According to r²SCAN, a Ga atom (bonded to 4 O; 3.72 Å from the defect) at an O vacancy holding one H (charge +1; as H on metal; the missing O was bonded to 1 Ga and 2 Zn; nearest metals Zn at 1.8 Å, Zn at 2.6 Å, Ga at 3.5 Å, Zn at 3.6 Å and Zn at 3.6 Å) in amorphous InGaZnO4 (remark: such values missed their lab check; a learned potential made the glass; includes a lasting rearrangement of the glass; the sign means little, as η is near 1) has a quadrupole coupling C_Q of ⁷¹Ga of -6.2 MHz and a field-gradient asymmetry η of 0.92. According to HSE06 on r2SCAN geometries, a Ga atom (bonded to 4 O; 3.69 Å from the defect) at an O vacancy holding one H (charge -1; as H on metal; the missing O was bonded to 3 Ga; nearest metals Ga at 1.4 Å, In at 2.1 Å, Zn at 2.4 Å, Ga at 3.3 Å and Ga at 3.4 Å) in amorphous In-Ga-Zn oxide (In:Ga:Zn = 1:3:2) (remark: such values missed their lab check; a learned potential made the glass; metals trap two of the electrons, and in HSE06 such forms are almost never as stable as charge +1; the sign means little, as η is near 1) has a quadrupole coupling C_Q of ⁷¹Ga of -10.1 MHz.